Computed values

Os2Al3 (I4/mmm), isolated 1.27 nm thick (101) slab, 21 atomic planes, both surfaces truncated at the Al plane 0.59 Å above the next Al plane, current in the [010] direction at 300 K
functional: RPBE on rescaled r²SCAN geometries
remark: not checked against measurements; functionals differ widely on its moments
ballistic-limit G/W: 8.38 G₀/nm
ballistic conductance per unit area: 0.504 ×10¹⁵ S/m²
ballistic conductance per unit area relative to bulk: 0.938
(σ/τ)/(σ/τ)_bulk at equal constant τ: 0.694
ratio of majority-spin to total ballistic conductance: 46 %

Rh (Fm-3m), isolated 3.08 nm thick (111) slab, slab of 14 atomic layers, ordered O adlayer (8 atoms/nm²) on the top surface, 300 K, transport along [10-1]
functional: r2SCAN
remark: not checked against measurements
ballistic-limit G/W: 61.2 G₀/nm
ballistic conductance per unit area: 1.54 ×10¹⁵ S/m²
ballistic conductance per unit area relative to bulk: 0.666
(σ/τ)/(σ/τ)_bulk at equal constant τ: 0.477